Simulation summary

interstitial H in a stack of monoclinic HfO2(010) sandwiched between TiN(001) electrodes, defect in the m-HfO2 layer, 7.8 Å away from the electrode's terminating plane at interface 1, at a density of 9.4 × 10¹³ cm⁻² by HSE (remark: one site in one model; only one void was searched; not checked against measurements) → formation energy at the electrode's Fermi level (against H2 molecules) 0.48 eV
La on the Al site of an amorphous Al2O3 film stacked between Mo(110) electrodes, interface #1, 5.6 Å from the electrode's outermost atomic layer, in amorphous Al2O3, CN = 4 (O), 8.9×10¹³/cm² by r²SCAN (remark: one site in one model; includes a wider rearrangement of the stack; not checked against measurements) → formation energy at the electrode's Fermi level (against double hcp La and fcc Al) -1.43 eV